| Crystal | Space group | Functional | Remark | Longitudinal speed of sound in a polycrystal [km/s] | Transverse speed of sound in a polycrystal [km/s] | Elastic Debye temperature [K] |
|---|---|---|---|---|---|---|
| ZnIn2Se2S2 | Cmm2 | DFT (PBEsol) | - | 3.771 | 2.094 | 237.6 |
| TiWHf2O8 | Immm | DFT (PBEsol) | - | 6.388 | 3.238 | 476.2 |
| CuCo2VZr2 | C2/m | hybrid DFT (HSE06) | - | 5.709 | 2.935 | 401.9 |
| BiAuAs | P213 | PET-MAD-S 1.6 (machine-learned potential) | - | 3.104 | 1.423 | 164.9 |
| TiInK2Cl6 | R-3 | DFT (PBEsol) | - | 3.093 | 1.363 | 149.6 |
| Sc8AsP3Sb4 | I4/mmm | DFT (PBEsol) | - | 5.476 | 3.107 | 369.4 |
| Mo2V3NbSi2 | Pmm2 | DFT (PBEsol) | - | 7.240 | 4.059 | 560.7 |
| Sr4Li4As3P | Pm | DFT (PBEsol) | - | 4.607 | 2.793 | 327.1 |
| SrCaSe2S2 | Pnc2 | DFT (PBEsol) | - | 4.783 | 2.746 | 317.6 |
| Cu2NiCo | P3m1 | DFT (r2SCAN) | - | 5.565 | 2.831 | 423.8 |
| Ga2ZnY9 | Cmmm | DFT (PBEsol) | - | 4.066 | 2.303 | 255.1 |
| Au6Sn2BiSb3 | Amm2 | DFT (PBEsol) | - | 3.119 | 1.298 | 153.6 |
| Ru6Nb3TaCa2 | I4mm | DFT (PBEsol) | - | 5.182 | 2.845 | 368.6 |
| Bi3Ca3As2PSe2S | P1 | DFT (PBEsol) | - | 4.110 | 2.384 | 267.3 |
| ZrRuIrAl | F-43m | DFT (PBEsol) | - | 5.764 | 3.147 | 421.1 |
| La8Bi2As3PTe2 | C2/m | DFT (PBEsol) | - | 4.056 | 2.284 | 241.3 |
| Ni6Fe5Ge | Immm | DFT (PBEsol) | - | 6.115 | 3.240 | 486.2 |
| Al2InAs3 | Cc | DFT (PBEsol) | - | 5.036 | 2.797 | 319.7 |
| Tl3K2RbI6 | C2/m | DFT (PBEsol) | doubtful: it relaxed to a cell whose proportions differ from the given one's by over 8% | 2.148 | 1.120 | 106.4 |
| Ga8P4AsNSb2 | Cm | PET-OMat-S (machine-learned potential) | - | 4.701 | 2.590 | 306.9 |
| AlGa2BAs4 | Cm | DFT (PBEsol) | - | 5.508 | 3.222 | 390.6 |
| NiMn2Cr | P4/mmm | DFT (PBEsol) | doubtful | 5.909 | 3.131 | 463.8 |
| AlIn4P3SbAs | Cm | MACE-MPA-0 (machine-learned potential) | - | 4.537 | 2.357 | 260.3 |
| Sc4As2PSe | P4/mmm | DFT (PBEsol) | - | 6.175 | 3.637 | 447.5 |
| Zr2Te3Se | Cm | DFT (PBEsol) | - | 4.162 | 2.325 | 265.6 |
| GaIn6As2PSb4 | Cm | PET-MAD-S 1.6+D3(BJ) (machine-learned potential) | - | 3.835 | 2.073 | 221.4 |
| BiAgNi6 | P4/mmm | DFT (PBEsol) | - | 4.828 | 2.341 | 336.2 |
| Ca3PBr2Cl | P4/mmm | DFT (PBEsol) | - | 5.032 | 2.967 | 325.8 |
| SnMg2SiAs4 | I-4 | DFT (PBEsol) | - | 4.683 | 2.442 | 276.6 |
| Zr3Ti3CoSeS | P-6 | DFT (PBEsol) | - | 6.220 | 3.493 | 457.0 |
| Cd5ZnS5Se | P2 | DFT (PBEsol) | - | 4.203 | 1.961 | 227.3 |
| Ta2NbAg6 | R-3m | DFT (PBEsol) | - | 4.613 | 2.394 | 312.4 |